DFT results

At the HSE06 on r²SCAN+rVV10 geometries level, layered hexagonal (held flat) AlN with Si on 6.25% of the cation sites and compensating vacancies on 2.08% of the cation sites (clamped to the wurtzite phase's (0001) plane at 0% biaxial strain, one quasi-random Al44Si3N48 cell) (remark: not checked against measurements) shows a highest filled level relative to the wurtzite film's (aligned at the anions) of 0.13 eV and a lowest empty level relative to the wurtzite film's (aligned at the anions) of 0.74 eV.

At the HSE06 on r²SCAN+rVV10 geometries level, layered hexagonal (held flat) GaN with Ca on 8.33% of the cation sites and Hf on 8.33% of the cation sites (clamped to the wurtzite phase's (0001) plane at 0% biaxial strain, one quasi-random Ga40Ca4Hf4N48 cell) (remark: not checked against measurements) shows a highest filled level relative to the wurtzite film's (aligned at the anions) of 0.41 eV and a lowest empty level relative to the wurtzite film's (aligned at the anions) of 0.19 eV.

According to HSE06 on r²SCAN+rVV10 geometries, layered hexagonal (held flat) AlN with Mg on 8.33% of the cation sites and Zr on 8.33% of the cation sites (clamped to the wurtzite phase's (0001) plane at -2% biaxial strain, one quasi-random Al40Mg4Zr4N48 cell) (remark: not checked against measurements) has a highest filled level relative to the wurtzite film's (aligned at the anions) of 1.30 eV and a lowest empty level relative to the wurtzite film's (aligned at the anions) of 0.33 eV.